Simulation summary

Within HISS + transition-state theory with a kT/h prefactor, an O vacancy near the interface of amorphous La2O3 on amorphous HfO2 (2.3 Å into the amorphous HfO2 from interface 1, total charge +1, reaction: H in the O vacancy → the vacancy + H on a nearby anion) (remark: one path at one site in one model; not checked against measurements) is found to have a log10(k_forward [s⁻¹]), ZPE included, at 125 °C of -33.7 and a log10(k_forward [s⁻¹]), ZPE included, at 400 °C of -14.4.